{"compound": "Sc2IrPd", "space_group": "P4/mmm, No. 123", "method": "DFT-r2SCAN", "cell volume per atom [Å³ per atom]": 17}
{"compound": "Cs3K3MgF8", "space_group": "R-3m, No. 166", "method": "r²SCAN shifted to the HSE06 gap", "direct absorption edge (α = 1 μm⁻¹) [eV]": 6.91, "calculated absorption edge offset above Eg [eV]": 0.33, "direct absorption edge (α = 10 μm⁻¹) [eV]": 9.21, "direct contribution to the absorption coefficient at 589 nm [per μm]": 0.00, "ideal solar cell efficiency η (thickness L = 0.5 μm, direct absorption) [%]": 0.0}
{"compound": "LaYTe2", "space_group": "R3m, No. 160", "method": "r²SCAN+rVV10", "ωp [eV]": 1.94, "Fermi-surface rms average of vF [×10⁵ m/s]": 3.52, "ρλ [×10⁻¹⁶ Ω m²]": 48.5, "smallest intraband plasma frequency [eV]": 1.66, "max. plasma freq. [eV]": 2.07, "ρλ product along the best axis [×10⁻¹⁶ Ω m²]": 44.7}
{"compound": "Pr11Ni4In9", "space_group": "Cmmm", "method": "DFT-r2SCAN", "electronic density of states at the Fermi level N(EF) [per eV per atom]": 0.59}
{"compound": "Mg2Pd6Te", "space_group": "P-62m", "method": "DFT-r2SCAN", "unscreened Drude plasma frequency ħω_p [eV]": 4.20, "minimum unscreened plasma energy over polarizations [eV]": 3.72, "plasmonic FOM (−Re ε/Im ε) at 633 nm": 0.55, "solar absorptance of an opaque sample [%]": 37, "fraction of daylight transmitted by a 10-nm-thick film [%]": 29, "bandwidth of hyperbolic dispersion [eV]": 0.00}
{"compound": "Ba2NiNbO6", "space_group": "Fm-3m, No. 225", "method": "DFT-HSE06", "calculated band gap Eg [eV]": 0.0}
{"compound": "Hf2NbGe", "space_group": "P4/mmm, No. 123", "method": "DFT-r2SCAN", "reflectivity at 450 nm [%]": 50, "reflectivity at 550 nm [%]": 49, "reflectivity at 633 nm [%]": 52, "reflectivity at 650 nm [%]": 53}
{"compound": "Rb2CuZnF6", "space_group": "Pmmm", "method": "r²SCAN+U", "Cu–F nearest-neighbor distance [Å]": 1.99, "Zn–F nearest-neighbor distance [Å]": 1.99, "Rb–F nearest-neighbor distance [Å]": 2.87}